First-principles data

With r²SCAN+rVV10, we obtain for La₃GdO in Pm3̄m a maximum integrated spin magnetization within an atomic sphere of 7.82 Bohr magnetons.

With DFT (r2SCAN), we obtain for MnNi4Pt4 in I4/mmm a K_0 of 216 GPa.

With r²SCAN+rVV10, we obtain for Y₃Ru₂ in I4/mmm an electronic DOS at the Fermi energy of 0.44 per eV per atom.

Calculations on AgB₁₂H₁₂ in P1̄ with r²SCAN+rVV10 shifted to the HSE06 gap yield a n(0) of 2.64, a high-frequency dielectric constant ε_∞ of 6.97, an index of refraction n for 589 nm light of 1.65, a static electronic birefringence of 1.328, a birefringence at 589 nm of 0.279 and a photon energy at which the direct absorption coefficient reaches 1 μm⁻¹ of 1.07 eV.